| compound | space group | case | method | longest Si–neighbour distance in the first coordination sphere [angstrom] | average transverse strain [%] |
|---|---|---|---|---|---|
| Ge7Si | Cm | [100] axis strained uniaxially by +1.5% | r²SCAN | 2.424 | -0.255 |